Formula, Case, Functional, Remark, Electric quadrupole coupling constant C_Q of the O-17 nucleus [MHz], Asymmetry parameter η of the electric field gradient tensor
amorphous InGaZnO4 cooled from the melt at 3 K/ps, "O atom (bonded to 3 In and 1 Zn; 3.84 Å from the defect) at interstitial H (charge +1; as a hydroxyl; nearest metals Ga at 2.3 Å, Ga at 2.7 Å, In at 2.8 Å, Zn at 2.9 Å and In at 3.0 Å)", r2SCAN meta-GGA, "such values missed their lab check; a learned potential made the glass; includes a lasting rearrangement of the glass; the sign means little, as η is near 1", -1.45, 0.98